- ordered BaTe₀.₅Se₁.₅ (No. 71), electrons in the conduction band: HSE06 with spin–orbit coupling 600 K Seebeck coefficient when doped to 1e+21 carriers per cubic centimeter 0 μV/K
- zinc perrhenate (No. 164), holes: HSE06 with spin–orbit coupling 600 K Seebeck coefficient when doped to 1e+18 carriers per cubic centimeter 826 μV/K, 600 K Seebeck coefficient when doped to 1e+19 carriers per cubic centimeter 628 μV/K, 600 K Seebeck coefficient when doped to 1e+20 carriers per cubic centimeter 429 μV/K, 600 K Seebeck coefficient when doped to 1e+21 carriers per cubic centimeter 232 μV/K
- BeCsF₃ (No. 62), holes: HSE06 with spin–orbit coupling (remark: The holes are so heavy that they may hop rather than move in bands, which the calculation assumes) 600 K Seebeck coefficient when doped to 1e+18 carriers per cubic centimeter 840 μV/K, 600 K Seebeck coefficient when doped to 1e+19 carriers per cubic centimeter 641 μV/K, 600 K Seebeck coefficient when doped to 1e+20 carriers per cubic centimeter 443 μV/K, 600 K Seebeck coefficient when doped to 1e+21 carriers per cubic centimeter 245 μV/K
- Ba5Bi2OTe (P4/mmm), electrons: HSE06 with spin–orbit coupling 600 K Seebeck coefficient when doped to 1e+18 carriers per cubic centimeter -337 μV/K, 600 K Seebeck coefficient when doped to 1e+19 carriers per cubic centimeter -238 μV/K, 600 K Seebeck coefficient when doped to 1e+20 carriers per cubic centimeter -107 μV/K, 600 K Seebeck coefficient when doped to 1e+21 carriers per cubic centimeter -73 μV/K